Simulation summary

crystal & symmetry & case & method & remark & highest zone-center phonon frequency [cm-1] \\
\hline
NiO2 & P63mc & +1.5% biaxial strain in the (0001) plane, other dimensions held & HSE06+D3 & without LO-TO splitting & 700 \\